compound & symmetry & method & remark & result & measured \\
\hline
C30H24N10O2 & P-1 & r2SCAN+rVV10 & - & average volume per atom 9.4 Å3/atom & - \\
Cs3Ho2TmTe6 & C2/m & HSE06 & 4f levels left out & calculated band-gap energy 1.90 eV & - \\
Rh$_5$Cu$_2$GaB$_2$ & P4/mbm & r2SCAN & - & mean Bader atomic volume of rhodium 15.0 Å³; mean Bader atomic volume of copper 11.3 Å³; mean Bader atomic volume of gallium 10.8 Å³; mean Bader atomic volume of boron 6.4 Å³ & - \\
YAgZn$_3$ & Cmcm & r2SCAN & - & free-carrier plasma energy without interband screening 4.95 eV; lowest bare plasma energy over all polarisations 4.41 eV; lowest plasmon energy 11.84 eV; plasmonic quality factor −ε$_1$/ε$_2$ at 633 nm 1.3; fraction of incident sunlight absorbed by an opaque specimen 31 %; luminous transmittance of a 10 nm thick film 44 % & - \\
BaGeSi & Pmmm & r2SCAN & - & closest Si–Si contact distance 2.35 Å; closest Ge–Si contact distance 2.43 Å; closest Ba–Si contact distance 3.40 Å; closest Ba–Ge contact distance 3.53 Å & - \\
C$_{20}$H$_{17}$ClN$_2$O$_4$ & P1 & r2SCAN+rVV10 & - & 45 component of the elastic stiffness tensor in Voigt notation 2.8 GPa; 46 component of the elastic stiffness tensor in Voigt notation -0.9 GPa; 56 component of the elastic stiffness tensor in Voigt notation -4.3 GPa & - \\
BaAu2GeTe4 & I222 & r2SCAN+rVV10 & - & average volume per atom 32.8 Å3/atom & - \\
Hf2Cu5Zn5 & Pmmm & r2SCAN & - & closest Cu–Zn contact distance 2.41 Å; closest Zn–Zn contact distance 2.45 Å; closest Cu–Cu contact distance 2.48 Å; closest Hf–Cu contact distance 2.81 Å & - \\
TlIn$_2$NpCl$_6$ & C2/m & r2SCAN+rVV10 shifted to the HSE06 gap & - & energy at which direct absorption first reaches 1 per micrometre 3.19 eV; calculated onset energy in excess of the band gap E$_g$ 0.31 eV; energy at which direct absorption first reaches 10 per micrometre 5.06 eV; optical absorption coefficient for vertical transitions at a wavelength of 589 nm 0.00 per μm; limiting efficiency of a 0.5-micrometre-thick solar cell based on the direct absorption spectrum 2.8 % & - \\
LaAgAs & P6$_3$/mmc & r2SCAN & - & average volume per atom 23.9 Å3/atom & - \\
CsHgSiTe$_3$ & C2/m & r2SCAN+rVV10 & - & calculated lowest direct energy gap with spin–orbit effects 1.12 eV & - \\
Rb4Ce3PaS8 & R-3m & r2SCAN+rVV10 & - & magnetic moment on the cerium atom 1.06 Bohr magnetons; magnetic moment on the protactinium atom 1.17 Bohr magnetons & - \\
Ca$_3$Zn$_3$Al & C2/m & r2SCAN & - & enthalpy of formation -0.29 eV per atom & - \\
molybdenum diboride (MoB$_2$) & P6$_3$/mmc & r2SCAN & - & enthalpy of formation -0.45 eV per atom & MoB2 (hexagonal, P6/mmm): formation enthalpy -96.3 kJ/mol (298 K) \\
Rb3Ag2PdCl9 & P-3m1 & r2SCAN+rVV10 & - & ε$_1$ at 633 nm -1.4; Im(ε) at 633 nm 3.2 & - \\
Cu$_2$AgAu$_2$Zn$_2$ & C2/m & r2SCAN & - & interband imaginary permittivity ε″ at 3 eV 7.9; interband imaginary permittivity ε″ at 5 eV 4.6 & - \\
Ni$_2$Cu$_{13}$ & P$\bar{1}$ & r2SCAN & - & average volume per atom 11.3 Å3/atom & - \\
Zr$_3$MnPd$_{12}$ & P4/mmm & r2SCAN & - & mean Bader atomic volume of zirconium 12.4 Å³; mean Bader atomic volume of manganese 11.4 Å³; mean Bader atomic volume of palladium 16.9 Å³ & - \\
Ba2AlPaO6 & Fm-3m & r2SCAN & - & splitting of the top two valence bands 0.00 eV & - \\
C$_4$H$_{12}$Cl$_9$NW$_3$ & P$\bar{3}$m1 & r2SCAN+rVV10 & - & main component V$_{zz}$ of the EFG tensor at N 0.042 ×10²¹ V/m²; N-site field-gradient asymmetry parameter 0.00; absolute value of the nuclear quadrupole coupling constant of nitrogen 0.021 MHz; highest ν$_{NQR}$(N) 0.016 MHz; main component V$_{zz}$ of the EFG tensor at W -8.82 ×10²¹ V/m²; W-site field-gradient asymmetry parameter 0.11 & - \\
Ba$_2$AuAl$_4$Si$_3$ & P$\bar{4}$m2 & r2SCAN & - & ε$_1$ at 633 nm -0.59; Im(ε) at 633 nm 21 & - \\
radon tetrafluoride (RnF$_4$) & P2$_1$/c & r2SCAN+rVV10 & - & cohesive energy with SOC 1.90 eV per atom & - \\
FeCo4 & C2/m & r2SCAN & - & ratio of absorption cross-section to particle volume for a small sphere suspended in water at wavelengths of 400 to 700 nm 15 μm²/μm³; ratio of absorption cross-section to particle volume for a small sphere suspended in water at wavelengths of 700 to 1350 nm 4.9 μm²/μm³ & - \\
Zr$_5$O$_2$N$_5$ & C2/m & r2SCAN & - & closest Zr–O contact distance 2.13 Å; closest Zr–N contact distance 2.18 Å & - \\